{"formula": "rhombohedral barium chromium oxide Ba3Cr2O8", "sg": "R-3m, No. 166", "case": "+0.75% equibiaxial strain in (10-10)", "xc": "r2SCAN meta-GGA", "strain perpendicular to the (10-10) plane [%]": -0.724}
{"formula": "rhombohedral hafnium titanium chromium nitride HfTi2Cr2N5", "sg": "R3m, No. 160", "case": "-2.4% equibiaxial strain in (10-10)", "xc": "r2SCAN meta-GGA", "strain perpendicular to the (10-10) plane [%]": 1.462}
{"formula": "rhombohedral Bi2GeTe4", "sg": "R-3m, No. 166", "case": "-1% equibiaxial strain in (10-10)", "xc": "r2SCAN+rVV10", "strain perpendicular to the (10-10) plane [%]": 0.628}
{"formula": "rhombohedral chromium hafnium carbide Cr2Hf2C3", "sg": "R3m, No. 160", "case": "+2% equibiaxial strain in (10-10)", "xc": "r2SCAN meta-GGA", "strain perpendicular to the (10-10) plane [%]": -1.609}